Task: estimate the G0W0 with the Bethe-Salpeter equation (from r2SCAN) result for β-selenium dioxide (remark: estimated for the indirect exciton, with the direct one at 5.04 eV).
Answer: calculated G0W0+BSE optical gap 4.79 eV

Q: What does G0W0 with the Bethe-Salpeter equation (from r2SCAN) give for potassium aluminum molybdate [R-3]?
A: The calculated G0W0+BSE optical gap is 4.39 eV, the lowest zero-momentum exciton energy E_X (G0W0/BSE) is 4.40 eV and the calculated excitonic binding energy entering the optical bandgap is 2.39 eV.

Q: What does G0W0 with the Bethe-Salpeter equation (from r2SCAN) give for RbMgHF2 [P4/mmm] (remark: estimated for the indirect exciton, with the direct one at 8.10 eV)?
A: The calculated G0W0+BSE optical gap is 7.99 eV.

Q: What does G0W0 with the Bethe-Salpeter equation (from r2SCAN) give for cesium bromodiiodide [R3m] (remark: estimated for the indirect exciton, with the direct one at 2.49 eV)?
A: The calculated G0W0+BSE optical gap is 2.14 eV.